NiRuIrSi3 (Pm); DFT (PBEsol); mean distance between the iridium site and the 6 closest atoms: 2.483 Å